Simulation summary

- tetragonal CuSiP₂ (I4̄2d): r²SCAN magnetic moment per atom 0.00 μB per atom
- tetragonal NdNiAs₂ (P4/nmm): r²SCAN (remark: 4f moments left out) magnetic moment per atom 0.00 μB per atom
- monoclinic TlPaOCl₄ (C2/m): r2SCAN+rVV10 magnetic moment per atom 0.00 μB per atom
- orthorhombic ScZnGe (Pnma): GGA-PBE magnetic moment per atom 0.00 μB per atom